| Compound | Symmetry | System | Theory | Result | lab value |
|---|---|---|---|---|---|
| AlN | - | +2% uniaxial strain along [11-20] | PBE | unit-cell edge length a 3.131 angstrom; c-axis length 4.996 angstrom; theoretical density 3.170 g/cm^3; average nearest-neighbor distance ⟨d$_{NN}$⟩ 1.904 angstrom; minimum first-shell distance around Al 1.904 angstrom; maximum first-shell Al–neighbour separation r$_{max}$ 1.916 angstrom | unstrained AlN (hexagonal, P63mc): density 3.26 g/cm³ (theoretical); unstrained AlN (wurtzite, P63mc): a = 3.11, c = 4.97 Å |
| trigonal In$_3$AlP$_3$As | P3m1, no. 156 | +0.75% uniaxial strain along [0001] | r2SCAN | unit-cell edge length a 4.115 angstrom; c-axis length 13.69 angstrom; theoretical density 4.460 g/cm^3; average nearest-neighbor distance ⟨d$_{NN}$⟩ 2.501 angstrom; minimum first-shell distance around In 2.543 angstrom; maximum first-shell In–neighbour separation r$_{max}$ 2.642 angstrom | - |